Ti2PtNiCu2Al2 (P-4m2) by DFT (PBEsol) (remark: doubtful: the average over energy may be far from the value at the Fermi level itself, and can even change the other way) -> DOS within ~0.2 eV of EF 0.466 states/eV per atom
Ir3Zn (P4/mmm) by hybrid DFT (HSE06) -> DOS within ~0.2 eV of EF 0.509 states/eV per atom, mean Fermi speed 6.172 10⁵ m/s
V4CP2N (P-3m1) by DFT (PBEsol) -> DOS within ~0.2 eV of EF 0.572 states/eV per atom, VRH shear modulus G 143.8 GPa, Hill-averaged Young's modulus 361.0 GPa, elastic stiffness c11 389.8 GPa, elastic stiffness c12 133.2 GPa, elastic stiffness c13 195.1 GPa
Ti5Ru (P4/mmm) by hybrid DFT (HSE06) -> DOS within ~0.2 eV of EF 0.814 states/eV per atom, VRH shear modulus G 76.09 GPa, Hill-averaged Young's modulus 194.0 GPa, elastic stiffness c11 295.6 GPa, elastic stiffness c12 62.26 GPa, elastic stiffness c13 101.7 GPa